r2SCAN+rVV10 gives a free-standing (001) film of 8 cation layers cut from tetragonal (P42/nmc) Hf0.5Zr0.5O2 (indexed on a 3.6 × 3.6 × 5.2 Å cell, Hf and Zr in alternate planes, with 2 × (O replaced by 2 F) on each face per 26 Å² cell) (remark: not checked against measurements; it may have no barrier to the lower form; only metastable; the k-mesh can miss a band edge) an electron affinity from the bulk band edge for the surface with the higher vacuum level of 3.99 eV and an electron affinity measured from the bulk E_C to the lower of the two surface vacuum levels of 3.95 eV.

r2SCAN+rVV10 predicts that a free-standing (110) film of 8 cation layers cut from rutile (P42/mnm) GeO2 (bare) (remark: not checked against measurements; the k-mesh can miss a band edge) has an electron affinity from the bulk CBM, averaged over both surfaces of 6.01 eV.

r2SCAN+rVV10 predicts that an unsupported 8-cation-layer ZrO2 (101) slab cleaved from the tetragonal P42/nmc phase (Miller indices refer to a 3.6 × 3.6 × 5.2 Å cell, 4 O per 45 Å² cell on each surface replaced by 2 F each) (remark: not checked against measurements; it may have no barrier to the lower form; only metastable; the k-mesh can miss a band edge) has an electron affinity measured from the bulk E_C to the lower of the two surface vacuum levels of 3.73 eV.

one-shot HSE06 on r2SCAN+rVV10 orbitals and geometries gives a Pca2_1 HfO2 (001) slab in vacuum (6 cation layers) (polar c axis, 1×2 supercell, 3 F⁻ adsorbed on the positive surface and as many O replaced by F on the negative surface per 52 Å² cell) (remark: not checked against measurements; it may have no barrier to the lower form; only metastable; the k-mesh can miss a band edge) an E_vac − E_CBM(bulk) at the negative polar face of 2.37 eV.